First-principles data

At the HSE06+D3 level, 15R-ZnS shows a theoretical band gap of 3.51 eV. Measurements on ZnS (phase not stated) find a band gap of 3.7 eV (298 K).
According to r²SCAN, tetragonal Cu₃PO₄ (space group I4̄2m) has a mass per unit volume of 5.32 g/cm³, a cohesive energy per atom of 4.49 eV/atom and a N(EF) of 0.096 per eV per atom.
At the r2SCAN+rVV10 level, trigonal LaCdAsTe (space group P3̄m1) shows a ΔHf of -1.07 eV/atom.
According to r²SCAN, Ca2MnAl2GeSi2 (space group P3m1) has a bulk modulus of 58 GPa.
At the r2SCAN+rVV10 level, tetragonal KGa₃F₈ (space group P4/nmm) shows a ΔHf of -2.79 eV/atom.
According to r2SCAN+U+rVV10, monoclinic Cu₂V₄O₁₁ (101̄) (space group C2/m) has an IP of 6.55 eV.
At the r²SCAN level, tetragonal UZrC₂ (space group P4/mmm) shows an average volume per atom of 14.3 Å³ per atom.
At the r²SCAN level, rhombohedral NaNb₃Mo₂O₁₄ (0001) (space group R32) shows an IP of 8.32 eV.
According to r²SCAN, TiWAl2 (space group I4/mmm) has a mass per unit volume of 7.69 g/cm³, an energy above the lowest-energy combination of other phases of 91 meV per atom, a cohesive energy per atom of 5.22 eV/atom and a N(EF) of 0.48 per eV per atom.
At the r²SCAN level, tetragonal Bi₂CuO₄ (space group P4₂/mbc) shows a ΔHf of -1.05 eV/atom.
According to r²SCAN, Ag2Au7Al3O6 (space group C2/m) has a modulus of rigidity (G) of 46 GPa and a tensile modulus of 127 GPa.
According to r2SCAN+rVV10, rhombohedral GaAl₄N₅ (space group R3m) has a ΔHf of -1.48 eV/atom.
According to a learned potential, on a structure that the potential relaxed and DFT didn't, cubic Mn₈Pd₁₅Ge₈O (space group F4̄3m) has a mean atomic volume of the structure optimised with a machine-learned potential and not with DFT of 14.55 Å³ per atom, an energy of formation ΔEf from a machine-learned interatomic potential at the geometry optimized with that potential rather than DFT of -0.511 eV/atom and an energy relative to competing phases from a machine-learning potential, on a geometry optimized with the potential but not with DFT of 94 meV per atom.
At the r2SCAN+U+rVV10 level, monoclinic LaCu₂O₄ (space group C2/c) shows a ΔHf of -1.88 eV/atom.
According to r2SCAN+rVV10, trigonal CuAl₅TeS₇ (space group P3̄m1) has a net magnetization of 0.00 Bohr magnetons per atom.
At the r²SCAN level, MnRhGe (space group Pnma) shows a maximum local magnetic moment of 3.90 μ_B, a magnetization of 1.02 T, an abs((N_↑ − N_↓)/(N_↑ + N_↓)) at EF of 3 % and an energetic preference for ferromagnetism over the lowest-lying alternative ordering of 26 meV per magnetic atom.
According to r²SCAN, CoPt2Cu (space group P4/mmm) has a maximum local magnetic moment of 2.22 μ_B, a magnetization of 0.00 T, an abs((N_↑ − N_↓)/(N_↑ + N_↓)) at EF of 0.00 % and an energetic preference for ferromagnetism over the lowest-lying alternative ordering of -24 meV per magnetic atom.
According to optB86b-vdW, rhombohedral Y₂Te₂Se (space group R3̄m) has a net magnetization of 0.00 Bohr magnetons per atom.
According to HSE06 (on a learned potential's structures, which DFT didn't relax again where its forces were small, with any size correction from that potential's own relaxations, and in HSE06's lattice), double perovskite La₂NiPtO₆ has a HSE06-calculated migration energy Em of Cu_i along the easiest route of 0.62 eV.
According to r²SCAN, cubic Ru₂HfSi (space group Fm3̄m) has an average volume per atom of 14.5 Å³ per atom.
According to r²SCAN, rhombohedral Hf₃TiC₂N₂ (space group R3̄m) has a ΔHf of -1.49 eV/atom.
According to r²SCAN, monoclinic Sc₂O₂(SeO₃) (space group P2₁/c) has a bulk modulus of 94 GPa.
According to r²SCAN, monoclinic Eu₂MoO₆ (space group C2/c) has a maximum local magnetic moment of 6.00 μ_B, a magnetization of 1.16 T and an energetic preference for ferromagnetism over the lowest-lying alternative ordering of 4 meV per magnetic atom.
At the r²SCAN level, orthorhombic Co₂PtN (space group Cmcm) shows a bulk modulus of 196 GPa.
According to r2SCAN+rVV10, LiLu2CuSe4 (space group R3m) has an average volume per atom of 22.0 Å³ per atom.
According to r²SCAN, tetragonal Co₂Pt₃Cd (space group P4/mmm) has an average volume per atom of 14.5 Å³ per atom.
At the r²SCAN level, tetragonal BiZnNbO₆ (space group P4̄2₁m) shows an average volume per atom of 12.2 Å³ per atom.
At the r2SCAN+U level, orthorhombic YCrO₃ shows a mass per unit volume of 5.73 g/cm³ and an energy above the lowest-energy combination of other phases of -59 meV per atom. In experiments on YCrO3 (Pnma), the density is 5.746 g/cm³ (perovskite, from unit-cell volume).
According to r²SCAN, tetragonal Mg₆Zn₅In₂Sb₂O₁₈F₂ (space group I4̄) has an average volume per atom of 11.4 Å³ per atom.
According to r²SCAN, the (100) surface of Be8BCl3F16 (space group Imm2) (remark: perhaps lowered by a distortion) has a specific surface energy of 0.51 J m-2.
According to r²SCAN, Sc3Zr5Ga2C5Br (space group R3m) has a ΔHf of -0.95 eV/atom.
At the r²SCAN level, rhombohedral MgFe₇Sc₁₅InS₃₂ (space group R3m) shows a ΔHf of -1.68 eV/atom.